## Tl₃Br₂Cl in Immm
r2SCAN+rVV10 results
calculated direct band gap: 2.34 eV
calculated band gap with SOC: 2.12 eV

## NaEr(SO₄)₂ in P2₁/m
HSE06 results
remark: 4f levels left out
calculated direct band gap: 7.93 eV

## magnesium cadmium sulfide (MgCdS₂) in P4̄m2
HSE06 results
calculated direct band gap: 3.01 eV
calculated band gap with SOC: 2.99 eV

## PtIn6Ge2O9 in Fm-3m
GW (G₀W₀@r2SCAN) results
calculated direct band gap: 2.93 eV
quasiparticle weight at the valence band maximum: 0.79
Z factor at the conduction band edge: 0.79
calculated band gap with SOC: 2.78 eV
calculated Eg^dir (with SOC): 2.85 eV

## Ca3CoIrO6 in C2/c
HSE06 results
calculated direct band gap: 1.71 eV

## BaCa₆O(PO₄)₄ in R3̄m
HSE06 results
calculated direct band gap: 6.06 eV
calculated band gap with SOC: 6.06 eV

## cesium potassium cadmium chloride (CsKCdCl₄) in P2₁/m
HSE06 results
calculated direct band gap: 5.27 eV
calculated band gap with SOC: 5.27 eV

## KNa₂PS₄ in I4̄2m
HSE06 results
calculated direct band gap: 3.70 eV
calculated band gap with SOC: 3.68 eV